Calculated properties

compound; system; functional; remark; initial-state Zn 1s binding-energy shift (relative to its element's mean in the defect-free film) [eV]; initial-state Zn 1s binding-energy shift (relative to the same atom without the defect) [eV]
glassy InGaZnO4; "Zn atom (bonded to 4 O; to 5 O without the defect; 2.77 Å from the defect) at an O vacancy holding two H (charge +2; as one H on metal and a hydroxyl; the missing O was bonded to 3 In and 1 Ga; nearest metals In at 2.1 Å, In at 2.2 Å, Ga at 2.3 Å, In at 2.4 Å and Ga at 3.4 Å)"; r²SCAN; "not checked against measurements; a learned potential made the glass; without the cell's charged background, about 0.2 eV higher per unit of positive charge; with the core hole its sign may differ"; 0.27; 0.01